## orthorhombic LaTi2PdRh [Fmm2, #42]
TPSS results
remark: doubtful: it includes the strain energy of another functional's geometry
formation energy referenced to the I4/mmm phases of LaTi2Rh2 and LaTi2Pd2: -13.75 meV/atom